Calculated properties

We ran GGA-PBE on vanadium(III) oxyfluoride (Pca2_1) and found that its site magnetic moment (max.) is 1.52 μB, its spontaneous magnetization is 0.70 T and its E(lowest non-FM order) − E(FM) is 3 meV per magnetic atom.
When MnCrF5 (C2/c) is calculated with r²SCAN+U (remark: the magnetic order is undecided), the site magnetic moment (max.) is 4.18 μB, the spontaneous magnetization is 1.03 T and the E(lowest non-FM order) − E(FM) is 0.0 meV per magnetic atom.